{"compound": "non-polar orthorhombic HfO2 (space group Pbcn) doped with 6.25 cat.% Si", "system": "on a (001) polar-phase template at -2% epitaxial strain, in its own energetically favored orientation, one Hf30Si2O64 quasirandom configuration", "method": "r²SCAN+rVV10", "ECN of Si": 5.8, "average bond distance of Si to its bonded neighbors [Å]": 1.829, "ECN of Hf": 5.8, "average bond distance of Hf to its bonded neighbors [Å]": 2.082, "ECN of O": 2.8, "average bond distance of O to its bonded neighbors [Å]": 2.053}